Simulation summary

B$_4$AlNAs$_4$ in R3m was studied in PBEsol, where its bulk modulus equals 144 GPa.

Within PBE, Bi$_2$AlGa in P-4m2 (applied [100]–[001] shear of +3%) is found to have an E$_{strained}$ − E$_{unstrained}$ of 2.124 meV/atom and a shear stress σ$_s$ of 0.721 GPa.

Within MACE-MPA-0+D3(BJ) (machine-learned potential), AlGaAs$_2$ in Cm is found to have an atomic volume of 22.9 Å3/atom.

Within r2SCAN, TiPt$_6$Si$_2$ in P-6 (-1% biaxial strain parallel to (0001)) is found to have a DOS within ~0.2 eV of E$_F$ of 0.203 states/eV per atom, an E$_{strained}$ − E$_{unstrained}$ of 1.881 meV/atom and an average in-plane normal stress (+ tensile, − compressive) of -2.131 GPa.

Cd$_4$S$_3$Se in R3m (+2% biaxial strain parallel to (0001)) was studied in PBE, where its electron band mass equals 0.09 m₀.

YP in F-43m was studied in PET-MAD-S 1.6 (machine-learned potential), where its Θ$_D$ (elastic) equals 137.4 K.

Within LDA, Cu$_3$MgO$_4$ in P-43m (P = 4 GPa) is found to have a calculated energy gap of 0.00 eV.

ZrCe$_3$O$_8$ in P4/mmm was studied in SevenNet-l3i5 (machine-learned potential), where its lowest q = 0 optical phonon frequency ν$_{opt}$ (minus sign if imaginary) equals 50.12 1/cm.

Within PBE, SnGe$_3$ in P-4m2 is found to have a formation energy of 0.04 eV atom⁻¹.

Within PBE, MgSnO2 in Pm is found to have a lattice parameter a of 5.121 Å, a cell parameter along the b axis of 3.607 Å, a lattice parameter c of 11.14 Å, a volumetric mass density of 4.239 g/cm³, a mean nearest-neighbour (NN) spacing of 2.052 Å and a β (conventional cell) of 91.95 deg.

Pb$_6$SSe$_2$Te$_3$ in C2 was studied in GFN1-xTB (tight binding), where its atomic volume equals 27.5 Å3/atom.

NiCoGeSi in Pm (applied [001]–[010] shear of +2.25%) was studied in PBEsol, where its DOS within ~0.2 eV of E$_F$ equals 0.379 states/eV per atom, its E$_{strained}$ − E$_{unstrained}$ equals 2.027 meV/atom and its shear stress σ$_s$ equals 2.361 GPa.

Within r2SCANh, 51R-carborundum (ε = +1.5% along [0001], all other strain components zero) is found to have a calculated minimum direct band gap of 4.133 eV. Measurements on unstrained SiC (cubic, F-43m) find a smallest direct gap of 6.0 eV (300 K).

Ti$_3$PdGe$_2$Si$_2$ in Pm was studied in PBE, where its formation energy equals -0.37 eV atom⁻¹.

Cd$_2$Zr in I4/mmm was studied in PET-OMAD-S (machine-learned potential), where its atomic volume equals 20.3 Å3/atom.

Within LDA, SnGe$_5$Se$_2$Te$_4$ in Cm (-2% [001] uniaxial strain) is found to have an atomic volume of 24.8 Å3/atom.

Within MS2, a sheet of NbTe$_2$ (niobium(IV) telluride) is found to have a calculated energy gap of 0.00 eV.

tetragonal hafnium(IV) oxide (+0.5% [001] uniaxial strain) was studied in HSE06@PBE, where its calculated energy gap equals 6.48 eV. As measured, unstrained HfO2 (phase not stated) has a band gap of 5.68 eV.

SnSi$_2$O$_6$ in C222 was studied in rigid-ion Morse (force field), where its atomic volume equals 16.8 Å3/atom.

Within LDA, Ni$_2$PdPt in Cm (FM state) is found to have a magnetic moment of 0.50 μB/atom.

Al$_2$GaBN$_4$ in I-42m was studied in PBE, where its energy per atom referenced to the I-4 atomic arrangement equals -23.79 meV/atom.

Sb2SeTe2 in R3m was studied in LDA, where its elastic modulus C$_{33}$ equals 61.12 GPa, its elastic modulus C$_{44}$ equals 40.81 GPa and its ν (Hill average) equals 0.245.

Within SevenNet-l3i5 (machine-learned potential), AlGa$_2$InO$_6$ in Cm (-1.6% biaxial strain parallel to (001)) is found to have an atomic volume of 11.3 Å3/atom.

Within GLLB-SC, Zn$_2$CdMgS$_4$ in P3m1 is found to have a calculated energy gap of 2.97 eV.